PET-OMat-S (machine-learned potential) run on tetragonal Co5PtNi2 in I4/mmm finished: bulk modulus B0 = 150 GPa